Calculated properties

formula; symmetry; functional; optical birefringence; refractive index; experiment
Gd2Mo3O12; P-421m; HSE06, on the structure from r2SCAN, of the electrons alone, at long wavelengths; 0.046; 1.770; Gd2Mo3O12 (phase not stated): refractive index = 1.8145 (single crystal, at 1064 nm, middle principal value)
RbAgNb4P2S20; P1, No. 1; HSEsol, of the electrons alone, at long wavelengths; 0.527; 2.262; -
AgGa(SeO4)2; C2/m, No. 12; HSE06, of the electrons alone, at long wavelengths; 0.061; 1.710; -
TlPbBr3; Cmcm; HSEsol, of the electrons alone, at long wavelengths; 0.104; 2.203; -
AgMg2GaTe4; I-42m, No. 121; r2SCAN, of the electrons alone, at long wavelengths; 0.054; 2.599; -
CsLaO2; P63/mmc, No. 194; r2SCANh, of the electrons alone, at long wavelengths; 0.062; 1.916; -
BaZnGaF7; P21/c, No. 14; r2SCAN0, of the electrons alone, at long wavelengths; 0.017; 1.494; -
Gd2WO6; P212121, No. 19; HSE06, on the structure from r2SCAN+U, of the electrons alone, at long wavelengths; 0.029; 2.041; -
LiGaGe2Se6; Cc, No. 9; HSEsol, of the electrons alone, at long wavelengths; 0.111; 2.412; -
In5P3S3; Pmm2; HSE06, of the electrons alone, at long wavelengths; 0.075; 2.600; -
Ba3SiO5; I4/mcm, No. 140; r2SCAN0, of the electrons alone, at long wavelengths; 0.008; 1.814; -
Nb2MoO8; P1, No. 1; r2SCANh, of the electrons alone, at long wavelengths; 0.172; 2.137; -
NdCu3S3; P-31m; HSE06, of the electrons alone, at long wavelengths; 0.178; 2.773; -
SrGa2B2O7; Cmcm, No. 63; r2SCANh, of the electrons alone, at long wavelengths; 0.068; 1.707; -
LiSO3Cl; C2/m, No. 12; r2SCANh, of the electrons alone, at long wavelengths; 0.093; 1.464; -
LiBeBO3; P21/c, No. 14; PBE0, of the electrons alone, at long wavelengths; 0.024; 1.633; -
Gd2ZrO5; C2/c; HSE06, on the structure from r2SCAN+U, of the electrons alone, at long wavelengths; 0.064; 2.017; -
ScSbTe3; R3m, No. 160; r2SCAN, of the electrons alone, at long wavelengths; 0.770; 4.228; -
AgZn2GaSe4; I-4; r2SCANh, of the electrons alone, at long wavelengths; 0.014; 2.573; -
Mg2SnGeN4; Pmn21, No. 31; r2SCANh, of the electrons alone, at long wavelengths; 0.140; 2.205; -
sulvanite-type Cu3TaSe4; -; r2SCAN, of the electrons alone, at long wavelengths; 0.000; 2.607; -
Cs2Hf(BO3)2; R-3m, No. 166; r2SCAN, of the electrons alone, at long wavelengths; 0.141; 1.744; -
Mg3CdS4; P-43m; r2SCAN, of the electrons alone, at long wavelengths; 0.000; 2.034; -
ZrNbO4; C2/m; r2SCANh, of the electrons alone, at long wavelengths; 0.407; 2.312; -